Calculated properties

DFT-LDA predicts that PdSnSe$_4$ [P2/m] (remark: doubtful: it includes the strain energy of another functional's geometry) has an energy of formation of -0.33 eV per atom.

r2SCAN meta-GGA gives a NaFeF$_3$(100) slab [Pnma] (film 11.3 angstroms in thickness) a largest spin moment on one atom of 3.547 μB.

r2SCAN meta-GGA predicts that a neutral Si-on-C antisite in Ge5Si2C [Cm] (32-atom cell) has a density of states within about 0.4 eV of the Fermi level of 0.033 states/eV per atom.

MACE-MPA-0 (machine-learned potential) predicts that AgAlSiSe4 [I-4] has a shear modulus (Hill average) of 16.04 GPa, a Young's modulus (Hill average) of 41.42 GPa, an elastic constant C11 of 48.20 GPa, an elastic constant C12 of 20.29 GPa, an elastic constant C13 of 28.92 GPa and an elastic constant C33 of 44.89 GPa.

r2SCAN meta-GGA gives AgHgPS4 [I-4] a lattice constant a of 5.965 Å, a lattice constant c of 9.646 Å, a density of 4.526 g/cm³, a mean distance to the nearest neighbour of 2.193 Å and a mean distance from Hg to its 4 nearest neighbours of 2.573 Å.

HSE06 hybrid DFT predicts that Na substituting for In in Ni3In [P63/mmc] (1 in 6) (remark: doubtful: the cell isn't fully relaxed) has a substitution energy of 1.52 eV.

vdW-DF2 gives a Cd$_2$ZnTe$_3$(010) slab [Cc] (film 6.7 angstroms in thickness) an electron affinity of 4.24 eV.

DFT (PBEsol) predicts that a (010) film of Sr2CuGe2 (about 9 Å thick (on the ordered crystal's own axes), with La for the outermost Sr) has a mean distance to the nearest neighbour of 2.662 Å, a height between the outermost atoms of 6.751 Å and a distance from a replaced site to the nearest atom of the rest of the film of 2.985 Å.